{"formula": "C6H2I4", "sg": "P21/c", "xc": "rVV10", "cell volume per atom [Å³/atom]": 20.6}
{"formula": "Ir3Pt5", "sg": "#123", "xc": "vdW-DF-C09", "cell volume per atom [Å³/atom]": 14.8}
{"formula": "ZrGeO4", "sg": "I41/amd", "xc": "PBEsol", "hole conductivity effective mass (directional harmonic mean) [mₑ]": 2.347, "arithmetic mean of the Voigt and Reuss shear moduli [GPa]": 84.72, "isotropic Young's modulus in the Voigt–Reuss–Hill (VRH) scheme [GPa]": 223.4, "elastic stiffness constant C11 [GPa]": 356.2, "elastic stiffness constant C12 [GPa]": 79.51}
{"formula": "tetragonal zircon BiVO4", "sg": "I41/amd", "case": "+0.8% biaxial strain in the (100) plane", "xc": "HSE06", "calculated Eg (direct) [eV]": 3.902, "energy relative to the unstrained structure [meV atom⁻¹]": 1.750, "average in-plane normal stress (+ tensile, − compressive) [GPa]": 2.187}
{"formula": "Cs2GeCl5Br", "sg": "#107", "xc": "r2SCAN", "ΔEf [eV per atom]": -1.61}
{"formula": "BaYAgSe3", "sg": "#63", "case": "ε_biax = -1% in the (001) plane", "xc": "r2SCAN", "longest Ag bond length in the first coordination shell [angstrom]": 2.632, "strain perpendicular to the (001) plane [%]": 0.567}
{"formula": "Sb2AsS2", "sg": "#12", "case": "ε_biax = +0.75% in the (001) plane", "xc": "HSE06+D3", "calculated bandgap energy [eV]": 0.58}
{"formula": "Cs2KRhCl6", "sg": "#225", "case": "same cell size and shape as Cs2AgRhCl6", "xc": "HSE06", "strong-absorption edge at α = 10 × 10⁴ cm⁻¹ [eV]": 5.177, "R at 589 nm [%]": 9.017, "index of refraction n for 589 nm light": 1.858, "imaginary part of the refractive index at 589 nm": 0.000, "index of refraction n for 193 nm light": 2.043, "imaginary part of the refractive index at 193 nm": 0.007}
{"formula": "LiTaPtZn", "sg": "F-43m", "xc": "PBEsol", "ΔEf [eV per atom]": -0.44}
{"formula": "C4H7N3Te2", "sg": "P21/c", "xc": "DD-RSH-CAM", "remark": "doubtful: the cells may differ in a second way, such as a distortion that only some of them made, so their differences needn't come from the stated change", "calculated bandgap energy [eV]": 2.22}
{"formula": "Mn2Co3Al", "sg": "Cmmm", "case": "-0.5% uniaxial strain along [001]", "xc": "PBEsol", "longest Al bond length in the first coordination shell [angstrom]": 2.828, "⟨ε⊥⟩ [%]": 0.183}
{"formula": "KMgSbBr2Cl4", "sg": "#5", "xc": "HSE06", "calculated bandgap energy [eV]": 4.05}